DFT results

V_O defect in the interface region of HfO2 on GaN(0001), GaN(000-1)/a-HfO2, N face, interface 2, 3.9 Å into a-HfO2, site coordinated by 4 Hf / TASK (remark: one site in one model; a metastable level in HSE06; the same calculation in HSE06 missed its lab check) / Fermi level position above the GaN VBM where the stable charge state changes between +1 and 0 2.40 eV